compound  case  theory  remark  formation energy at the most stable site (charge +2) [eV]
V_O in a-In-Ga-Zn-O (In:Ga:Zn = 4:1:1)  N = 174 atoms, sample 5, E<sub>F</sub> − E<sub>CBM</sub> = 0, with respect to ½O<sub>2</sub>  DD-PBE0  a learned potential made the glass; not checked against measurements; corrected for the glass's own relaxation  2.28